Computed values

PBEsol+DMFT gives Hf2MoPt [P4/mmm] a maximum PM-phase persistent d-shell moment of 0.147 μ_B, an instantaneous d-shell moment (maximum over sites) of 1.708 μ_B and a mass enhancement factor of 1.072.
PET-MAD-S 1.6 (machine-learned potential) gives tetragonal Ag$_{8}$Ge [#139] a formation energy from the elements of 0.07 eV per atom.
rigid-ion Morse (force field) gives orthorhombic ZnMgO$_{2}$ [#31] a relative energy vs. Pm ordering of 0.074 meV/atom.
r2SCAN+D3(BJ) gives monoclinic C$_{13}$H$_{9}$BrN$_{2}$O$_{2}$Se [#14] a m$_{e}$* of 5.58 m0.